DFT results

The (10-10) surface of IrRhPd [P-3m1] (film thickness 7.0 Å) was studied in r²SCAN, where its density of states within about 0.2 eV of the Fermi energy equals 1.407 states/eV per atom.

Within r²SCAN, the (010) surface of LaPdCuSn<sub>2</sub> [P2<sub>1</sub>/m] (film thickness 6.7 Å) is found to have a workfunction of 3.98 eV.

FeCu4Se4 [I-42m] was studied in HSE, where its computed band gap equals 0.00 eV.

Within BLYP, the (110) surface of γ-CuI [F-43m] (6.3 Å film) is found to have an electron affinity (EA) of 3.03 eV. In experiments on CuI (F-43m), the electron affinity is 2.1 eV.

Within TASK, a neutral O interstitial in Hg2Zn4SeTe5 [P3m1] (36-atom cell) is found to have a computed largest eigenvalue gap in the neighborhood of the Fermi level of 0.753 eV and a computed occupied-unoccupied gap of 0.753 eV.

Within PET-OMat-S (machine-learned potential), Ti<sub>2</sub>VSi<sub>2</sub> [P4/mbm] is found to have an atomic volume of 14.6 A^3/atom.

Within HSE, sulfur-site chlorine (Cl<sub>S</sub>) (4-fold site) in Zr<sub>5</sub>S<sub>8</sub> [R-3m] (1 out of 32) (remark: doubtful: the cells may differ in a second way, such as a distortion that only some of them made, so their differences needn't come from the stated change) is found to have a ΔE<sub>sub</sub> of -0.18 eV.

The (010) surface of Y<sub>2</sub>ScN<sub>3</sub> [Immm] (film thickness 7.1 Å) was studied in HISS, where its ionization potential equals 4.04 eV.

The (0001) surface of BaPb<sub>3</sub> [R-3m] (film thickness 5.7 Å) was studied in rev-vdW-DF2 (remark: doubtful: it includes the strain energy of another functional's geometry), where its surface energy per unit area equals 0.46 J m-2.

Within r²SCAN, Pd2AuCu3 [P4/mmm] is found to have an atomic volume of 13.6 A^3/atom.

The (110) surface of TaMn<sub>2</sub>Ge [Fm-3m] (film thickness 4.2 Å) was studied in r²SCAN+rVV10, where its surface energy per unit area equals 1.94 J m-2.

The (110) surface of Ag<sub>2</sub>TeS [Cmc2<sub>1</sub>] (film thickness 4.1 Å) was studied in r²SCAN, where its electron affinity (EA) equals 3.65 eV.

Within HSE06+D3, ScBiSb<sub>2</sub>S<sub>3</sub>Te<sub>3</sub> [Pm] is found to have an atomic volume of 28.8 A^3/atom.

Within HSE, the (10-10) surface of Ti2CuAl3 [P63/mmc] (4.4 Å film) is found to have a net magnetization of 0.40 μ_B/atom.

Within r²SCAN, niobium-site tantalum (Ta<sub>Nb</sub>) (next to 2 Hf, 10 Nb and 2 Ti) in HfTiNb<sub>6</sub> [Cmmm] (1 out of 24) is found to have a density of states within about 0.4 eV of the Fermi energy of 1.447 states/eV per atom.

The (010) surface of InGa<sub>4</sub>NAs<sub>4</sub> [Cm] (film thickness 3.9 Å) was studied in optB88-vdW, where its computed E<sub>g</sub> (direct) equals 1.854 eV.